Calculated properties

Compound & Case & Functional & Remark & Result \\
\hline
α-AlF3(01-12) at its sixfold site & ligand transfer F* + NbCl5 → Cl* + NbFCl4, which hands Cl to a top Al atom (originally bonded to 6 F), 1.92 nm² cell & RPBE//r²SCAN+rVV10 & not checked against measurements & E_ads of the reactant prior to reaction (more negative = stronger binding) -0.21 eV; energy change of reaction, separated reactants to products after desorption 0.16 eV; reaction energy before product desorption, relative to the separated reactants -0.11 eV; product desorption energy 0.26 eV \\
CuCl(110) & ligand transfer Cl* + Zn(C2H5)2 → C2H5* + ZnCl(C2H5), which hands C2H5 to a top Cu atom (originally bonded to 3 Cl), 1.60 nm² cell & r²SCAN+rVV10 & not checked against measurements; the whole slab distorted, so it may not be the real surface & E_ads of the reactant prior to reaction (more negative = stronger binding) -0.88 eV; reaction energy before product desorption, relative to the separated reactants -0.41 eV; energy of the separated products relative to the separated reactants, in the most stable surface configuration found -0.08 eV \\
W(110)-(2×1)-O surface (0.5 ML, threefold hollow sites) & reaction ZnEt2 → ZnEt* + Et* (dissociative adsorption), 1.13 nm² cell & r²SCAN+rVV10 & not checked against measurements & adsorption energy before reaction, E(adsorbed) − E(separated) -1.33 eV; energy change on going from the separated reactants to the product -2.12 eV \\
α-cristobalite SiO₂(101) at a single-silanol coverage of 4.9 groups/nm² & etch step (*NH)(*O)2SiF + HCl(g) → (*NH)(*O)SiClF + *OH (HCl breaking the Si-O back bond; NH in place of one of the site's O neighbours), 1.63 nm² cell & HSE06-D3(BJ)//r²SCAN+rVV10 with a ωB97M-V cluster correction & not checked against measurements & E_ads = E(surface + reactant) − E(surface) − E(reactant) -0.35 eV; E_rxn (product minus isolated reactants) 0.84 eV \\
Si0.5Ge0.5(100), with OH on each dimer's Si and H on its Ge, on alternate sides of the row & etch step (*GeH)(*Si)2Si(OH) + HCl(g) → (*GeH)(*Si)SiCl(OH) + *SiH (HCl breaking the Si-Si back bond), at a site where one Si atom starts bonded to O at 1.66, Si at 2.35, Si at 2.37, Ge at 2.47 Å, 1.22 nm² cell & ωB97M-V//r²SCAN+rVV10 & not checked against measurements; one random arrangement of the alloy & E_ads of the reactant prior to reaction (more negative = stronger binding) -0.42 eV; energy change from the separated reactants to the product -0.75 eV \\
bare WC(0001), ending in W & etch step CH3Cl(g) → CH3 (on 3 W) + Cl (on 3 W) (CH3Cl breaking its C-Cl bond), 0.88 nm² cell & rev-vdW-DF2//r²SCAN+rVV10 & not checked against measurements & E_ads of the reactant prior to reaction (more negative = stronger binding) -0.67 eV; energy change from the separated reactants to the product -3.70 eV; E_product − E_reactants for the same dissociation (reactants separated, product the lowest in energy found and possibly bonded otherwise than written) -3.84 eV \\
hexacoordinate site on the (100) face of ScF₃ & ligand transfer F* + BCl3 → Cl* + BFCl2, which hands Cl to a top Sc atom (originally bonded to 6 F), 1.62 nm² cell & HSE06-D3(BJ)//r²SCAN+rVV10 & not checked against measurements & E_ads of the reactant prior to reaction (more negative = stronger binding) -1.17 eV; energy change of reaction, separated reactants to products after desorption -0.50 eV; reaction energy before product desorption, relative to the separated reactants -1.79 eV; product desorption energy 1.29 eV \\
InN(0001) 2×2 (N adatoms, H-covered) & reaction B(C2H5)3(g) + H* → B(C2H5)2* + C2H6(g) (exchange with a surface group; the molecule's C atom bonds to the surface group's H atom, and the rest of the molecule stays on the surface) at a surface N adatom, 1.30 nm² cell & r²SCAN+rVV10 & not checked against measurements & adsorption energy before reaction, E(adsorbed) − E(separated) -1.48 eV; energy change on going from the separated reactants to the separated products -1.49 eV; reaction energy ΔE, separated reactants → adsorbed products (before desorption) -1.80 eV; desorption energy of the gaseous product 0.32 eV \\